Computed values

- corundum (Al2O3), oxygen-site chlorine complexed with oxygen-site chlorine, charge +1, spin 1/2, about C1 symmetry, nucleus: Cl with 3 Al at 2.13 to 2.31 Å, part of the defect, 2.79 Å from the atom with the most spin: HSE06 hybrid DFT (remark: this charge is never the stable one; the isotropic part lacks core polarization; in a test radical the isotropic part was over 25% off the all-electron value) a_iso(³⁵Cl) 2.05 MHz, anisotropic ³⁵Cl hyperfine parameter b (A∥ = a + 2b) 0.15 MHz
- 4H-CSi, carbon-site chlorine complexed with silicon-site phosphorus, 4H polytype, charge +1, spin 1/2, on the hexagonal site of C and the hexagonal site of Si, about Cs symmetry, nucleus: Cl with 3 Si at 2.20 to 2.46 Å, part of the defect, 2.46 Å from the atom with the most spin: r²SCAN on HSE06 geometries (remark: the isotropic part lacks core polarization; in a test radical the isotropic part was over 25% off the all-electron value) a_iso(³⁵Cl) 65.9 MHz, anisotropic ³⁵Cl hyperfine parameter b (A∥ = a + 2b) 2.09 MHz